According to PBEsol ΔSCF on r²SCAN+rVV10 geometries, a surface Mo atom (bonded to H and 10 Mo, and to C of the adsorbate; level with the adsorbate-free surface's top heavy atom) beside reacted Hf(MeCp)2Me(OMe) (rearranged) on pristine molybdenum (110) substrate (at a coverage of 0.65/nm²) (remark: its lab check passed, but had no case like this; other products may be lower) has a Mo 3d5/2 BE (vs. EF, one-point calibration to experiment) of 227.72 eV and a Mo 3d5/2 relative binding energy (substrate line set to zero) of -0.17 eV.